At the HISS level, Al$_{3}$RhSc$_{2}$YSi$_{2}$ in Amm2, orthorhombic shows a density of states within about 0.4 eV of the Fermi level of 0.236 states/eV per atom.
According to PET-OMAD-S (machine-learned potential), the (001) surface of Mg3MoN3 in Cmcm (4.4 Å film) has a surface energy of 0.86 J/m2.